Simulation summary

low-cristobalite SiO2(101) carrying 4.9 single silanol (≡Si–OH) sites per nm², etch step (*O)3Si(NH2) + HF(g) → (*O)2SiF(NH2) + *OH (HF breaking the Si-O back bond), 1.63 nm² cell by transition-state theory on rev-vdW-DF2//r2SCAN+rVV10 (remark: r2SCAN+rVV10 missed its lab check on barriers; a higher saddle may lie on the way) -> base-10 logarithm of the reaction rate in s⁻¹ per unoccupied site, starting from the gaseous reactant at 1 Torr and 250 °C -3.9, base-10 logarithm of the reaction rate in s⁻¹ per unoccupied site, starting from the gaseous reactant at 1 Torr and 600 °C -1.5, log10 of the elementary-step rate constant in s⁻¹ from the adsorbed state at T = 25 °C -11.0, log10 of the elementary-step rate constant in s⁻¹ from the adsorbed state at T = 250 °C -0.9, log10 of the elementary-step rate constant in s⁻¹ from the adsorbed state at T = 600 °C 4.5
Mo(110) slab, initially bare, with Cl surface coverage of 1.2 atoms per square nanometre, 0.84 nm² cell by r2SCAN+rVV10 -> mean Bader charge per added chlorine atom bonded to 3 Mo -0.65 e, mean bonded Cl-Mo interatomic distance, added Cl attached to 3 Mo 2.550 Å
disilicon dinitride oxide (space group Cmc21, #36), H in an interstitial position, with the pure elements as reservoirs by HSE (remark: a lower state may be missing; not checked against measurements) -> midgap formation energy 1.44 eV, lowest-formation-energy charge state at midgap 1 e, defect formation energy ΔHD,q (q = +1, EF = EV) -1.86 eV, defect formation energy ΔHD,q (q = -1, EF = EV) 5.76 eV
bare amorphous InGaZnO4, C atom (bonded to H and 2 C; one of 5 alike) of intact adsorbed aniline, coverage 0.86 per nm² by r2SCAN ΔSCF on r2SCAN+rVV10 geometries (remark: not checked against measurements; one small patch, and a learned potential made the glass) -> core-level C 1s binding-energy shift (relative to C bonded to H and 2 C in gaseous aniline, 1.39 and 1.40 Å from its heavy neighbours) 0.96 eV, initial-state part of the C 1s shift (relative to C bonded to H and 2 C in gaseous aniline, 1.39 and 1.40 Å from its heavy neighbours) 2.00 eV, final-state (screening) part of the C 1s shift (relative to C bonded to H and 2 C in gaseous aniline, 1.39 and 1.40 Å from its heavy neighbours) -1.04 eV
sapphire (alumina), Li in an interstitial position, charge +1, no free-carrier scattering, averaged over directions by HSE06 (partly with r2SCAN force constants) + T-matrix and Boltzmann transport (remark: the same calculation in r2SCAN missed its lab check on dopants that give free carriers; the defect's scattering is probably a little low) -> lattice thermal conductivity κL (300 K, 1e17 defects/cm³) 37.3 W/(m K), lattice component of the thermal conductivity at 300 K with 1 × 10¹⁸ defects per cm³ 37.3 W/(m K), κph (T = 300 K, n_def = 1 × 10¹⁹ cm⁻³) 37.0 W/(m K), lattice thermal conductivity at 300 K for a defect concentration of 1 × 10²⁰ cm⁻³ 34.5 W/(m K), phonon heat conductivity for 1 × 10²¹ defects per cubic centimeter at 300 K 25.7 W/(m K)
Zn/Nb co-doped rocksalt GaN with 8.33% Zn and 4.17% Nb on the cation sites, stress-free, one quasi-random Ga42Zn4Nb2N48 cell by r2SCAN+rVV10 -> effective coordination number of Ga 5.9, average first-shell bond length of Ga 2.106 Å, effective coordination number of Nb 5.6, average first-shell bond length of Nb 2.087 Å, effective coordination number of Zn 5.9, average first-shell bond length of Zn 2.189 Å
Al(iPr-amd)Cl adsorbed on Al/Ni-terminated NiAl(110), iPr-amd: N,N'-diisopropylacetamidinate by RPBE//rev-vdW-DF2 (remark: the same calculation in rev-vdW-DF2 missed its lab check) -> formation energy relative to Al(s), CH4(g), NH3(g), HCl(g) and H2(g) 6.00 eV
non-crystalline In-Zn oxide of metal composition In:Zn = 1:1, In atom (neighbours O at 2.10, 2.11, 2.12, 2.13 and 2.16 Å; H at 2.09 Å; nearest metal Zn at 3.10 Å; 2.09 Å from the defect) at interstitial H (charge 0; as H on metal; nearest metals Zn at 1.7 Å, In at 2.1 Å, Zn at 2.4 Å, Zn at 2.9 Å and In at 3.0 Å) by HSE06 on r2SCAN geometries (remark: a learned potential made the glass; the structure isn't a minimum in HSE06; this method's Ga and In couplings were 30 to 70% too small in two measured radicals; the isotropic part lacks core polarization; this form is never the stable one in HSE06) -> ¹¹⁵In isotropic hyperfine coupling constant -239 MHz, principal value of A(¹¹⁵In) with the smallest magnitude -211 MHz, ¹¹⁵In A-tensor principal value (middle by absolute value) -252 MHz, ¹¹⁵In A-tensor principal value (largest by absolute value) -254 MHz
a-HfO2 (6.7 OH/nm²), C atom (bonded to 3 H and C) of intact adsorbed MeCHO, coverage 0.84 per nm² by HSE06 ΔSCF on r2SCAN+rVV10 geometries (remark: not checked against measurements; one small patch, and a learned potential made the glass; a bond of the surface opens) -> core-level C 1s binding-energy shift (relative to C bonded to 3 H and C in gaseous MeCHO) -1.89 eV
gaseous CHF2, name: difluoromethyl radical by CCSD(T)//ωB97X-D3(BJ) (remark: not checked against measurements) -> vertical IE 10.03 eV, VDE of the anion 1.76 eV
wurtzite GaN (space group P63mc), Cr on Ga's site, charge 0, spin 3/2, about C1 symmetry, nucleus: Ga with 4 N at 1.94 to 1.96 Å, 3.16 Å from the atom with the most spin by PBEsol on HSE06 geometries -> e²qQ/h for ⁶⁹Ga 6.13 MHz, N↑ − N↓ in the atom's Voronoi cell 0.007 electrons
clean Si(001)-2x1 with its in-plane lattice constant changed by −1.5%, reaction In (adatom) + Si (top layer) → In (top layer) + Si (adatom) (an adatom's exchange into the top layer), 2.29 nm² cell by rev-vdW-DF2//r2SCAN+rVV10 (remark: not checked against measurements) -> reaction energy (negative = exothermic) 1.02 eV
first intermediate of Si–O bond scission in Si(OH)3-OSiH3 (SiO2 cluster model) by HF in water, 4 further explicit waters, etchant at 1 mol/L, associative path; at this point: adduct by B3LYP-D4/C-PCM -> Si-O bond distance (bond to the leaving group) 1.760 Å, Si–F bond distance (new bond) 1.736 Å, angle between the newly formed bond and the leaving-group bond 179 °
fcc iridium (space group Fm-3m, #225), Ti at a substitutional site by r²SCAN (remark: the same calculation in PBEsol missed its lab check) -> isotropic elastic dipole (positive for lattice expansion) 1.0 eV
layered hexagonal Al0.67Sc0.33N (layers constrained to be planar) doped with 12.5% Ca on the cation sublattice and charge-compensated by 4.17% vacancies on the N sublattice, stress-free, one quasi-random Al26Sc16Ca6N46 cell by r2SCAN+rVV10 -> average AIM (Bader) charge of Al 2.49 e, average AIM (Bader) charge of Sc 1.88 e, average AIM (Bader) charge of Ca 1.41 e, average AIM (Bader) charge of N -2.24 e
Si0.5Ge0.5(100)(2×1) with one Cl per dimer atom, etch step Cl2(g) → Cl (held as an anion, near the surface but with no covalent bond to it) + Cl (on the site's own Si and its neighbour Ge), with the surface's Si-Ge parted (the first reaction of Cl2 near the Si-Ge back bond of (*Ge)(*GeCl)(*Si)SiCl), 1.22 nm² cell by RPBE//r2SCAN+rVV10 (remark: not checked against measurements; one random arrangement of the alloy) -> adsorption energy before reaction (negative if bound) 0.12 eV, ΔE_rxn (separated reactants → product) 0.70 eV
surface reaction AlH3Cl* + TiCl3* → TiHCl3* + AlH2Cl* on the Al-terminated γ-TiAl(110) surface by harmonic transition-state theory on RPBE//rev-vdW-DF2 (remark: a bond is so stretched that an adsorbate may be little more than its pieces; may include the slab's own magnetism) -> 200 °C forward rate constant per site at unit coverages, log10(k/s⁻¹) 10.4, 300 °C forward rate constant per site at unit coverages, log10(k/s⁻¹) 10.8, 400 °C forward rate constant per site at unit coverages, log10(k/s⁻¹) 11.1
cubic rocksalt (B1) ZnO doped with titanium on 2.08% of the cation sites, charge-balanced by vacancies on 2.08% of the cation sites, stress-free, one quasi-random Zn46TiO48 cell by r2SCAN+rVV10 (remark: not checked against measurements) -> cell parameter a 4.253 Å
Si(100)-(2×1), with one H on each dimer atom, reaction Si-H* + BuPO3H2 → Si-O2P(OH)Bu* + H2 (BuPO3H2 = butylphosphonic acid), 1.18 nm² cell by r2SCAN+rVV10 (remark: not checked against measurements) -> reaction energy to the adsorbed products, relative to the separated reactants -1.05 eV, overall reaction energy, separated reactants to separated products -1.00 eV, byproduct desorption energy, E_des 0.06 eV
reactant-side complex (gas-phase ligand exchange, Ir(CH2CHCH2)(CO)3 + BH3 → IrH(CO)3 + BH2CH2CHCH2), singlet by PBE0-D3(BJ)//ωB97X-D3(BJ) (remark: not checked against measurements) -> relative enthalpy at 298 K (vs. separated reactants) -53.4 kJ mol⁻¹
gas-phase dissociative electron attachment e⁻ + AlCl(OtBu) → AlCl + OtBu⁻ by PBE0-D3(BJ)//ωB97X-D3(BJ) (remark: not checked against measurements) -> thermochemical threshold at 0 K 1.22 eV
rhodium diselenide (space group Pnma, #62), r2SCAN structure, axes b < c < a by GGA-PBEsol (remark: it has a gap, or nearly one, in some functional, so may be no metal) -> ballistic conductance per unit area across the (111) plane 0.109 ×10¹⁵ S/m²
Ruddlesden-Popper Sr3Ti2O7 with 1 La_Sr + 1 Sc_Ti in a supercell of 2 formula units, lowest arrangement found, stress-free, space group P1 by r2SCAN+rVV10 (remark: not checked against measurements) -> proportion of the valence band edge derived from oxygen states 0.97, normalized projection of the CBM onto Ti atoms 0.94
bare anatase TiO2(101), etch step CCl4(g) → CCl3 (near the surface, with no covalent bond to it) + Cl (on 1 Ti), where the CCl3 is held as a cation (CCl4 breaking its C-Cl bond), 1.16 nm² cell by r2SCAN+rVV10 (remark: the saddle may be that of another motion) -> Cl-C separation at the saddle point (bond broken in the reaction) 3.34 Å, lower bound on the imaginary frequency of the transition state 36 cm⁻¹